Calculated properties

Crystal	System	Functional	Remark	Molecular adsorption energy (negative if bound) [eV]
amorphous Si3N4 with 4.3 NH2 and 4.3 NH per nm²	RuO4 adsorbed on a full inhibitor layer of trichloro(propyl)silane (bound by Si(nPr)Cl3 + H* → SiC3H7Cl2* + HCl; 2.6 per nm²), 1.16 nm² cell	rev-vdW-DF2//r2SCAN+rVV10	not checked against measurements; one patch of a glass that a learned potential made; the slab has a lower form	-0.36